Computed values

Calculations on K2NiZr2F12·6H2O (P21/c) with r2SCAN+U yield an average spin moment per Ni atom including induced moments of 2 μB.
Calculations on Pr2Mn2O3Se2 (I4/mmm) with r²SCAN yield an average spin moment per Mn atom including induced moments of 5 μB.
With r2SCAN+rVV10, we obtain for BaMnSiSe4 (P21/m) an average spin moment per Mn atom including induced moments of 5 μB.
With r2SCAN+U, we obtain for Li4FeW2SbO12 (P1) an average spin moment per Fe atom including induced moments of 5 μB.
With r²SCAN, we obtain for BaPr2NiO5 (Immm) an average spin moment per Ni atom including induced moments of 1.91 μB.
Calculations on Cr3SeBr7 (P3m1) with r2SCAN+U+rVV10 yield an average spin moment per Cr atom including induced moments of 3 μB.
Calculations on TiPt3Zn2 (P4/mmm) with r²SCAN yield an average spin moment per Ti atom including induced moments of 0.79 μB.
Calculations on CrRuIrAl (F-43m) with r²SCAN yield an average spin moment per Cr atom including induced moments of 2.08 μB.